Simulation summary

1. cubic Fr₂BaSrF₆ (Fm3̄m): OFR2 (remark: doubtful: the cell and its end members may not have kept one structure) energy relative to the composition-weighted average of FrSrF₃ and FrBaF₃ in their Pm3̄m forms -1.430 meV/atom